Calculated properties

CCSD(T)//ωB97X-D3(BJ) predicts that the gas-phase dissociative electron attachment e⁻ + SiH3(NH2) → SiH3⁻ + NH2 (remark: not checked against measurements) has a 0 K thermochemical threshold energy of 2.96 eV.
r2SCAN meta-GGA gives a Zn atom (neighbours O at 1.94, 2.02 and 2.03 Å; H at 1.65 Å; nearest metal Zn at 2.87 Å; 1.65 Å from the defect) at interstitial H (charge -1; as H on metal; nearest metals Zn at 1.7 Å, In at 1.8 Å, Zn at 2.6 Å, Zn at 3.1 Å and Ga at 3.2 Å) in amorphous In-Ga-Zn-O (In:Ga:Zn = 5:1:3) (remark: not checked against measurements; a learned potential made the glass; usually not the lowest form at this charge; without the cell's charged background, about 0.2 eV higher per unit of positive charge; with the core hole its sign may differ) a Zn 1s binding energy shift in the initial-state approximation, relative to the Zn mean in the pristine film of 0.40 eV and an initial-state zinc 1s core-electron binding energy minus that of the same atom without the defect of 0.20 eV.
RPBE//r²SCAN+rVV10 gives the reaction SiCl3CH3(g) → SiCl2CH3* + Cl* (dissociative adsorption) at two neighbouring top atoms (bare C and bare C) on otherwise H-saturated 4H-SiC(000-1) (0.98 nm² cell) (remark: not checked against measurements) an adsorption energy before reaction, E(adsorbed) − E(separated) of 0.18 eV and a product energy referenced to the separated reactants of -1.07 eV.
RPBE//r²SCAN+rVV10 gives the etch step *OH + *OH → *O + H2O(g) (H2O forming from OH and a neighbouring OH; once the site has reacted with 2 HF) on bare (100) surface of MgO (1.41 nm² cell) (remark: not checked against measurements; a higher saddle may lie on the way; the initial surface may have a lower form; the saddle covers only a later part of the step; the saddle covers only part of the step) an E(TS) − E(adsorbed products) of 0.80 eV.
PBEsol ΔSCF on r²SCAN+rVV10 geometries gives a surface Co atom (bonded to 9 Co, and to N of the adsorbate; 0.2 Å above the adsorbate-free surface's top heavy atom; one of 2 alike) beside the adsorbed product of the step SiMe3* → SiMe2* + Me* (earlier: SiMe3(NMe2) dissociates at its bond to NMe2) on clean Co(0001) (coverage 1.19 per nm²) (remark: its lab check passed, but had no case like this; the product may have lower forms; about the mean of a spin-split line) a ΔBE(Co 2p3/2) vs. the substrate peak of -0.11 eV.
r²SCAN on r²SCAN+rVV10 geometries predicts that the reaction Si-O + H2O → Si-OH + H-O of one molecule with one Si-O bond in La2Si2O7 (amorphous) (at the bond with the lowest transition state found) (remark: barely checked against measurements; a learned potential made the glass; probably about 0.2 eV too low, to judge by coupled cluster on molecules; the search is unsure in glasses with a metal; the attacked bond doesn't fully break; includes the molecule's move from another atom, where it may react more easily) has an activation energy relative to the molecule's lowest-energy state next to the bond of 0.50 eV.
RPBE//rev-vdW-DF2 gives the reaction CH2C(C)CH2* + O* → CH2C(C)CH* + OH* on Ru(10-15) (remark: not checked against measurements) a reaction energy for separately adsorbed reactants and products of 0.95 eV.
r²SCAN+rVV10 gives a free-standing (110) film of 8 cation layers cut from polar orthorhombic (Pca21) Hf0.5Zr0.5O2 (polar axis c, Hf and Zr in alternate planes, with 1 × (O replaced by 2 Cl) on each face per 37 Å² cell) (remark: not checked against measurements; the k-mesh can miss a band edge) an electron affinity from the bulk CBM, averaged over both surfaces of 4.29 eV.
LAK on r²SCAN geometries predicts that a Ga atom (neighbours O at 1.82, 1.84, 1.85 and 1.89 Å; nearest metal Ga at 3.10 Å; 4.08 Å from the defect) at interstitial H (charge 0; as H on metal; nearest metals Zn at 1.7 Å, Zn at 1.9 Å, Ga at 3.1 Å, Zn at 3.4 Å and Ga at 3.6 Å) in amorphous Ga-Zn oxide (Ga:Zn = 1:1) (remark: a learned potential made the glass; the structure isn't a minimum in HSE06; the isotropic part lacks core polarization; this form is never the stable one in HSE06) has an a_iso for ⁶⁹Ga of -15.3 MHz, a smallest-magnitude principal value of the ⁶⁹Ga hyperfine tensor of -13.8 MHz, a principal ⁶⁹Ga hyperfine coupling constant of intermediate magnitude of -15.7 MHz and a largest-magnitude principal component of the gallium-69 hyperfine interaction of -16.5 MHz.
transition-state theory on optB88-vdW//r²SCAN+rVV10 predicts that MoOF4 adsorbed on a full inhibitor layer of aniline (bound by aniline → C6H6N* + ½ H2; 4.5 per nm²), less one molecule per cell, on bare TiN(100) surface (1.78 nm² cell) (remark: not checked against measurements; with estimated vibrations) has an activation energy for molecular desorption from the Arrhenius equation at 400 °C of 3.11 eV, a base-10 logarithm of the rate constant for desorption of the intact molecule in s⁻¹ at 250 °C of -11.6, a base-10 logarithm of the rate constant for desorption of the intact molecule in s⁻¹ at 400 °C of -4.9 and a base-10 logarithm of the rate constant for desorption of the intact molecule in s⁻¹ at 550 °C of -0.7.
CCSD(T)//ωB97X-D3(BJ) gives the electron-attachment-induced fragmentation of vapor-phase CCl2Br2 into CClBr2⁻ and neutral Cl (remark: not checked against measurements) a 0 K thermochemical threshold energy of 0.60 eV.
ωB97M-V//ωB97X-D3(BJ) gives the dissociation of TiClI into TiCl and I in the gas phase (remark: not checked against measurements) a bond dissociation energy (BDE) at 0 K of 3.52 eV.